Crystal, Space group, Case, Theory, Remark, Substitutional energy [eV]
strontium bismuth oxide (Sr₂Bi₂O₇), Imma, "substitutional barium impurity at the strontium site (Ba(Sr)) (site 1 of 2), 1 in 8", r²SCAN+SOC, -, 0.50
Cd3Hg4ZnS8, Pm, "Ag substituting for Cd (site 3 of 3), 1 in 6", HSE06, doubtful: it includes the strain energy of another functional's geometry, 2.43
V3As2, P4/m, "Bi substituting for As (8-fold site), 1 in 16", r²SCAN+rVV10, doubtful: it includes the strain energy of another functional's geometry, 2.19
TiPdPb intermetallic, F4̄3m, "substitutional antimony impurity at the lead site (Sb(Pb)), 1 in 8", LDA, doubtful: it includes the strain energy of another functional's geometry, -0.62